First-principles data

[ωB97M-V/SMD//B3LYP-D4 with no outer waters] Co(C2H8N2)(OH)(H2O)3²⁺ (aq), octahedral, singlet, ligand bound by 2 amine N; ligand, in any protonation state: ethylenediamine: Wiberg bond order from Co to the ligand's amine N = 0.49, Wiberg bond order from Co to hydroxide = 0.58, lowest Wiberg bond order from Co to water = 0.23, highest Wiberg bond order from Co to water = 0.26